Calculated properties

We ran vdW-DF on K2NaI2Br in Immm (remark: doubtful) and found that its harmonic average of the effective mass of holes over crystal directions is 1.250 mₑ.
We ran EV93 on YAuSe2 in R-3m and found that its harmonic average of the effective mass of holes over crystal directions is 0.458 mₑ.
We ran r2SCAN+rVV10 on La2TeSeHF in Imm2 and found that its harmonic average of the effective mass of holes over crystal directions is 0.788 mₑ and its mixing energy relative to La2TeSeH2 and La2TeSeF2 in the P-6m2 structure is 4.537 meV/atom.
We ran TASK on BeCN2 in I-4m2 (remark: doubtful) and found that its harmonic average of the effective mass of holes over crystal directions is 0.824 mₑ.